Calculated properties

r²SCAN run on P at the Σ9 (114)[1-10] symmetric tilt grain boundary in bcc Mo, substituting for Mo, 4.75 solute atoms per nm² finished: shortest P-Mo distance = 2.45 Å, Bader charge of the P solute = -1.17 e, expansion normal to the boundary, relative to the clean one = -0.31 Å